Calculated properties

formula; system; theory; remark; energy relative to the bulk rutile (P42/mnm) phase and free NH3 and H2O at 0 K [meV per cation]; energy of the parent bulk crystal relative to bulk rutile (P42/mnm) [meV per cation]
free-standing brookite TiO₂ nanosheet with (100) faces and 6 cation layers; indexed on a 9.2 × 5.4 × 5.1 Å cell, with 1 × (3 O replaced by 2 N) on each face per 28 Å² cell; HSE06 on r2SCAN+rVV10 geometries; "not checked against measurements; these methods wrongly put other TiO2 phases below rutile"; 987.1; -41.7